Relaxed structures from a DFT study of Y on Sn's site next to Y on Sn's site in SnO (P4/nmm)

They can include metastable forms, forms that only their symmetry keeps from distorting, and reference structures, such as a clean host or a free molecule. Many lattices were held, and may come from another functional. Learned potentials proposed many of the starting structures, and made any amorphous part.

A supercell with the defect (60 O, 58 Sn and 2 Y atoms, charge +2), relaxed in r2SCAN:
120
Lattice="-3.8079 -7.6159 9.8774 7.6159 3.8079 9.8774 -7.6159 11.4238 0" pbc="T T T"
Sn -2.855 4.738 1.194
Sn -6.67 8.581 1.213
Sn -0.982 -0.958 3.78
Sn -4.725 2.853 3.791
Sn -0.932 2.877 3.758
Sn -4.781 6.67 3.789
Sn -4.77 10.446 3.767
Sn -0.881 6.691 3.857
O -0.955 0.943 4.901
O 0.95 2.833 4.925
O -2.799 2.906 4.926
O -4.83 4.71 4.946
O -0.901 4.8 4.95
O -6.687 6.682 4.942
O -2.85 6.667 4.916
O -4.775 8.554 4.938
O -2.872 10.449 4.912
O -6.677 10.458 4.916
O -4.78 12.358 4.907
O -0.983 -2.836 4.971
O -2.89 -0.937 4.974
O -4.684 1.056 5.051
O -0.868 8.554 5.111
Sn -2.89 -2.844 6.103
Sn 0.945 0.929 6.07
Sn -2.768 0.978 6.118
Sn 0.985 4.708 6.115
Sn -6.711 4.766 6.063
Sn -2.83 4.774 6.083
Sn -6.676 8.58 6.101
Sn -2.891 8.572 6.114
Sn -2.945 12.374 6.096
Sn -4.775 2.877 8.615
Sn -4.8 -1.029 8.715
Sn -0.901 -1.033 8.697
Sn -0.877 2.885 8.659
Sn 2.868 2.859 8.714
Sn -4.771 6.683 8.69
Sn -0.915 6.667 8.711
Sn 2.867 6.672 8.736
Sn -4.754 10.449 8.724
Sn -8.592 2.869 8.754
Sn -8.545 6.621 8.762
Sn -0.941 10.49 8.763
Sn -0.972 14.275 8.778
O -2.844 2.908 9.72
O -2.865 -1.082 9.807
O -0.863 0.939 9.79
O -4.815 0.952 9.765
O -6.641 2.874 9.813
O -4.758 4.753 9.763
O -2.847 6.653 9.831
O -2.864 -4.795 9.859
O -4.798 -2.896 9.877
O -0.912 -2.915 9.897
O 0.968 -0.997 9.894
O 2.847 0.929 9.86
O -8.538 0.977 9.943
O 4.744 2.842 9.908
O -10.492 2.861 9.919
O 0.981 2.869 9.875
O 6.634 4.749 9.902
O -0.93 4.772 9.869
O 2.87 4.766 9.855
O -6.628 6.618 9.929
O 0.966 6.681 9.879
O 4.744 6.661 9.896
O -4.746 8.544 9.894
O -0.942 8.569 9.864
O 2.858 8.575 9.924
O -2.848 10.455 9.89
O 0.955 10.484 9.926
O -0.964 12.375 9.927
O -6.655 -0.949 9.958
O -8.537 4.747 9.974
Y -2.851 0.942 10.787
Sn -2.864 4.754 10.926
Sn -2.861 -2.913 11.013
Sn 0.972 0.945 10.994
Sn -6.63 0.994 10.999
Sn -6.6 4.717 11.005
Sn 0.98 4.763 11.041
Sn -2.844 8.549 11.016
Sn 0.952 8.559 11.041
Sn -2.877 -6.667 11.076
Sn 0.97 -2.881 11.059
Sn 4.735 0.941 11.056
Sn 4.737 4.759 11.051
O -3.031 1.827 12.704
Sn -1.201 2.715 13.527
Sn -0.973 -4.78 13.622
Sn 2.851 -0.955 13.649
Sn -0.952 6.805 13.552
Sn -0.967 10.562 13.631
Sn -0.964 -0.987 13.654
Sn 2.822 2.892 13.703
Sn -4.779 6.66 13.679
Y -4.588 2.839 13.872
O -0.952 0.976 14.746
O -0.956 8.612 14.679
O 0.915 -4.76 14.78
O -0.972 -2.882 14.766
O 0.93 -0.998 14.767
O 4.747 -0.934 14.82
O 2.812 0.946 14.779
O 0.766 6.493 14.801
O -4.694 8.493 14.84
O -2.785 -0.964 14.919
O -4.782 4.848 14.944
O -2.655 6.52 14.852
O 1.023 2.974 14.961
O -2.652 3.17 15.019
Sn 0.931 -2.872 15.948
Sn 0.942 1.005 15.947
Sn -2.816 8.593 15.96
Sn -2.76 0.861 16.086
Sn 1.164 4.769 16.095
Sn -3.039 4.892 16.2
Sn 2.829 -0.986 18.6
Sn -0.943 2.867 18.665
